Computed values

CeSrI$_{4}$(100) slab (space group #15), film thickness 8.3 Å | DFT-PBEsol | average nearest-neighbor distance ⟨d$_{NN}$⟩: 3.146 angstrom | extent of the slab's atomic coordinates along the surface normal: 9.412 angstrom | closest atom–atom distance: 3.096 angstrom
stannite CdCu$_{2}$GeTe$_{4}$, substitutional arsenic on the tellurium site, 1/16 substitution | r2SCAN+SOC (remark: doubtful: it includes the strain energy of another functional's geometry) | substitution energy E$_{sub}$: 0.54 eV
VZn2Ga (space group P4/mmm) | DFT-r2SCAN | V/N: 13.7 Å^3/atom
Ga$_{4}$NP$_{3}$ (space group #156) | vdW-DF2 | calculated E$_{gap}$: 0.00 eV
Lu$_{3}$SmS$_{8}$ (space group #1) | SevenNet-0 (machine-learned potential) | bulk modulus B$_{0}$: 84 GPa
Sn$_{3}$Pb$_{5}$S$_{4}$Se$_{4}$ (space group #25), substitutional arsenic on the sulfur site (site 3 of 4), 25% As-doped | DFT-HSE06 | calculated energy separation between the highest filled and lowest empty states: 0.000 eV
Sc8C2N2SeS3 (space group C2/m) | DFT-r2SCAN | electronic density of states near the Fermi level (within about 0.4 eV): 0.260 states/eV per atom | ΔH$_{mix}$ relative to Sc$_{4}$CNSe$_{2}$ (P2/m) and Sc$_{4}$CNS$_{2}$ (P2/m): 6.960 meV/atom
Ba$_{3}$SSe$_{2}$ (space group #164), substitutional nitrogen on the sulfur site, 1/4 substitution | DD-PBE0 | calculated largest E$_{g}$ near the Fermi energy: 2.280 eV | calculated energy separation between the highest filled and lowest empty states: 2.280 eV | total magnetization of the cell: 1 μ_B | highest spin magnetic moment among all atomic sites: 0.571 μ_B